DFT results

compound & system & functional & remark & mean cation Bader charge q_Bader in cation plane 19 [e] & mean cation Bader charge q_Bader in cation plane 20 [e] & mean cation Bader charge q_Bader in cation plane 21 [e] & mean cation Bader charge q_Bader in cation plane 22 [e] & mean cation Bader charge q_Bader in cation plane 23 [e] & mean cation Bader charge q_Bader in cation plane 24 [e] \\
\hline
(001)-oriented SrRuO3/P4mm-BaTiO3/SrRuO3 heterostructure with SrO-terminated electrodes under short-circuit boundary conditions & 25 cation planes thick, ending in TiO2, cubic perovskite SrRuO3 strained to fit the film, abrupt single-domain model, planes counted from the interface that the polarization points away from & r²SCAN+rVV10 & not checked against measurements & 2.30 & 1.56 & 2.30 & 1.56 & 2.30 & 1.56 \\